* Th₃PaC₄ (thorium protactinium carbide) (C2/m, No. 12): r2SCAN+rVV10 E_f -0.47 eV atom⁻¹